Calculated properties

optB88-vdW//rev-vdW-DF2 predicts that the dissociation of adsorbed SiCl<sub>3</sub>OH into adsorbed SiCl<sub>2</sub>OH and Cl on Mo/Si-terminated tetragonal MoSi<sub>2</sub>(110) (remark: the same calculation in rev-vdW-DF2 missed its lab check) has a forward activation barrier from the adsorbed reactant of 0.01 eV and an E<sub>TS</sub> relative to the gas-phase reactant of -1.75 eV. RPBE//rev-vdW-DF2 predicts that the Al(CH<sub>3</sub>)<sub>3</sub>* → Al(CH<sub>3</sub>)<sub>2</sub>* + CH<sub>3</sub>* step on acac-precovered Ru(10-15) (1.8 acac nm⁻²) (1.69 nm² cell, acac: acetylacetonate) (remark: the top lies below the separated reactants or products) has a forward activation barrier from the adsorbed reactant of -0.01 eV and an E<sub>TS</sub> relative to the gas-phase reactant of -1.18 eV. optB88-vdW//rev-vdW-DF2 gives cyclo[CCH(O)CH<sub>2</sub>CH<sub>2</sub>CHCHCH<sub>2</sub>CH<sub>2</sub>]* → cyclo[CCH(O)CH<sub>2</sub>CH<sub>2</sub>CCHCH<sub>2</sub>CH<sub>2</sub>]* + H* on Rh(100) (remark: the same calculation in rev-vdW-DF2 missed its lab check) a forward activation barrier from the adsorbed reactant of 0.35 eV. r²SCAN+rVV10//rev-vdW-DF2 gives the reaction Ir(C2H4)2(Cp)* → Ir(C2H4)(Cp)* + C2H4* on Ir(211) precovered with 1.6 (Cp) per nm² (1.82 nm² cell) (remark: the same calculation in rev-vdW-DF2 missed its lab check on clean surfaces' barriers; an adsorbate's ring lies on the surface, and has nearly left its metal) a forward activation barrier from the adsorbed reactant of 0.42 eV. RPBE//rev-vdW-DF2 gives CH<sub>3</sub>CH<sub>2</sub>I* → C<sub>2</sub>H<sub>5</sub>* + I* over Mo(110) carrying 1.1 PhMe/nm² (1.75 nm² of surface per periodic cell) (remark: further bonds break past the saddle) a forward activation barrier from the adsorbed reactant of 0.23 eV and a transition-state energy relative to the separately adsorbed products of 1.92 eV. RPBE//rev-vdW-DF2 gives the reaction AlCpI2* → AlCpI* + I* on Al/Cu-terminated η2-CuAl(001) (axes b < c < a) (remark: an adsorbate's ring lies on the surface, and has nearly left its metal; the barrier may be too low, as DFT didn't follow the whole path) a forward activation barrier from the adsorbed reactant of 0.03 eV. RPBE//rev-vdW-DF2 predicts that the elementary step HCHO* → HCO* + H* on the Al/Cu-terminated θ-CuAl<sub>2</sub>(101) surface has a forward activation barrier from the adsorbed reactant of 1.03 eV and an E<sub>TS</sub> relative to the gas-phase reactant of 0.11 eV. rev-vdW-DF2 gives the dissociation of adsorbed cyclo[CH(SiI)CHCHCHCH] into adsorbed Cp and SiI on the Si-terminated HfSi(210) surface (lattice parameters b < c < a) (remark: this method missed its lab check; the saddle has no imaginary mode on a rigid slab) a forward activation barrier from the adsorbed reactant of 0.48 eV. optB88-vdW//rev-vdW-DF2 gives the decomposition of surface-bound Si<sub>3</sub>H<sub>8</sub> to surface-bound SiH<sub>3</sub>SiH<sub>2</sub>SiH<sub>2</sub> and H on Si-terminated IrSi(011) (b < a < c) bearing an F precoverage of 5.1 per nm² (1.57 nm² of surface per periodic cell) (remark: the same calculation in rev-vdW-DF2 missed its lab check on clean surfaces' barriers; an adsorbed state may be short-lived; it may split as it lands) a forward activation barrier from the adsorbed reactant of 0.22 eV. r²SCAN+rVV10//rev-vdW-DF2 gives the reaction Al(CH2CHCH2)(N(CH3)2)* → Al(N(CH3)2)* + CH2CHCH2* on Al-terminated NiAl(100) (remark: the same calculation in rev-vdW-DF2 missed its lab check) a forward activation barrier from the adsorbed reactant of 0.92 eV. optB88-vdW//rev-vdW-DF2 predicts that AlH<sub>2</sub>Br* → AlHBr* + H* on D0₂₃-ZrAl<sub>3</sub>(110), Al-terminated (remark: the same calculation in rev-vdW-DF2 missed its lab check) has a forward activation barrier from the adsorbed reactant of 0.37 eV and an E<sub>TS</sub> relative to the gas-phase reactant of -1.78 eV. optB88-vdW//rev-vdW-DF2 predicts that the reaction HfHCp(NH)Cl* → HfHCp(NH)* + Cl* on Hf/N-terminated HfN(100) (remark: the same calculation in rev-vdW-DF2 missed its lab check) has a forward activation barrier from the adsorbed reactant of 0.24 eV.